Calculations on antipolar orthorhombic (Pbca) Hf₀.₇₅Zr₀.₂₅O₂ doped with 6.25 cat.% Ca, charge-compensated by oxygen vacancies on 3.12% of the O sites (zero pressure, one Hf₂₃Zr₇Ca₂O₆₂ SQS) with LDA (remark: not checked against measurements) yield a shortest cell edge in the pseudocubic setting of 4.957 angstrom, an intermediate-length cell edge in the pseudocubic setting of 5.046 angstrom and a longest edge of the pseudocubic cell of 5.201 angstrom.